Simulation summary

Q: What does HSE06+D3 give for 3R-MoS2 (R3m, #160) (+2.4% shear strain between [1-100] and [0001])?
A: The min. optical phonon freq. at Γ (imag. as negative) is 300.7 cm-1.

Q: What does DFT-HSE06 give for Hg4LaCd (P4/mmm, #123) (on the lattice of Mg4LaCd)?
A: The min. optical phonon freq. at Γ (imag. as negative) is 30.98 cm-1.

Task: estimate the DFT-r2SCAN result for ZrSe2 (I-42d).
Answer: min. optical phonon freq. at Γ (imag. as negative) 48.71 cm-1, mean high-frequency relative permittivity 5.733, n_avg (long-wavelength limit, mean over directions) 2.394 and birefringence (ne − no) 0.136

Task: estimate the SevenNet-l3i5 (machine-learned potential) result for Ga7N2P5 (R3m, #160).
Answer: min. optical phonon freq. at Γ (imag. as negative) 41.78 cm-1

Q: What does PET-OMat-S (machine-learned potential) give for WPdCu (Cmcm)?
A: The min. optical phonon freq. at Γ (imag. as negative) is 67.79 cm-1.

Q: What does DFT-PBEsol give for Zr3RhCu2Al3 (P-62m, #189)?
A: The min. optical phonon freq. at Γ (imag. as negative) is 127.5 cm-1, the 300 K lattice-scattering resistivity in the basal plane is 75.37 μΩ cm, the phonon-limited resistivity along the c axis at room temperature is 41.32 μΩ cm, the total EPC strength λ is 0.423 and the electronic mean free path at room temperature is 3.258 nm.

Task: estimate the DFT-PBEsol result for CaYCuSi (F-43m, #216).
Answer: min. optical phonon freq. at Γ (imag. as negative) 91.17 cm-1, total EPC strength λ 0.328 and electronic mean free path at room temperature 8.787 nm

Q: What does DFT-r2SCAN give for Cu2SnTe3 (Imm2, #44)?
A: The min. optical phonon freq. at Γ (imag. as negative) is 47.71 cm-1.

Task: estimate the PET-OMAD-S (machine-learned potential) result for Zn4SeTe3 (Amm2).
Answer: min. optical phonon freq. at Γ (imag. as negative) 41.14 cm-1, directionally averaged lattice thermal conductivity κL at room temperature 10.82 W/m·K and κl,avg (300 K, no isotope scattering) 11.20 W/m·K

Q: What does DFT-HSE06 give for Zr2NbCo2 (Immm)?
A: The min. optical phonon freq. at Γ (imag. as negative) is 116.8 cm-1.

Task: estimate the PET-OMat-S (machine-learned potential) result for TaZrMo2P4 (Amm2, #38).
Answer: min. optical phonon freq. at Γ (imag. as negative) 119.5 cm-1

Task: estimate the MACE-MPA-0 (machine-learned potential) result for W5Mo4 (I4/mmm, #139) (at 10 GPa).
Answer: min. optical phonon freq. at Γ (imag. as negative) 123.3 cm-1